Calculated properties

When the gas-phase dissociative electron attachment e⁻ + MoBr2(CO)3 → MoBr(CO)3 + Br⁻ is calculated with r2SCAN-D4//ωB97X-D3(BJ) (remark: not checked against measurements; a ground state's spin is unsure), the reaction threshold energy from thermochemistry at 0 K is -0.70 eV.
When the electron-induced loss of a singly charged oxygen cation from gas-phase Ti(O)H<sub>2</sub> leaving neutral TiH<sub>2</sub> and 2 free electrons is calculated with B2GP-PLYP-D3(BJ)//ωB97X-D3(BJ) (remark: not checked against measurements), the reaction threshold energy from thermochemistry at 0 K is 20.87 eV.
When the gas-phase dissociative ionization e⁻ + HfCp2(OMe)2 → HfCp(OMe)2 + Cp⁺ + 2 e⁻ is calculated with B2GP-PLYP-D3(BJ)//ωB97X-D3(BJ) (remark: not checked against measurements), the reaction threshold energy from thermochemistry at 0 K is 12.00 eV.
We ran CCSD(T)//ωB97X-D3(BJ) on the electron-induced loss of a singly charged hydrogen cation from gas-phase InH<sub>2</sub>(NH<sub>2</sub>) leaving neutral InH(NH<sub>2</sub>) and 2 free electrons (remark: not checked against measurements) and found that its reaction threshold energy from thermochemistry at 0 K is 16.67 eV.
We ran CCSD(T)//ωB97X-D3(BJ) on the gas-phase dissociative electron attachment e⁻ + ZrCl2(OEt) → ZrCl2 + OEt⁻ (remark: not checked against measurements) and found that its reaction threshold energy from thermochemistry at 0 K is 3.77 eV.
When the gas-phase dissociative ionization e⁻ + CoMe(CO)2 → CoMe(CO)⁺ + CO + 2 e⁻ is calculated with CCSD(T)//ωB97X-D3(BJ) (remark: not checked against measurements; a large triples correction), the reaction threshold energy from thermochemistry at 0 K is 8.83 eV.
We ran ωB97M-V//ωB97X-D3(BJ) on Ni(CO)<sub>2</sub>⁻ formation through loss of neutral CO in DEA to gaseous Ni(CO)<sub>3</sub> (remark: not checked against measurements; the double hybrid and the other functionals disagree) and found that its reaction threshold energy from thermochemistry at 0 K is 0.82 eV.
We ran CCSD(T)//ωB97X-D3(BJ) on the gas-phase DEA reaction TiCl(OH) + e⁻ → Ti(OH) + Cl⁻ (remark: not checked against measurements; a ground state's spin is unsure) and found that its reaction threshold energy from thermochemistry at 0 K is 1.83 eV.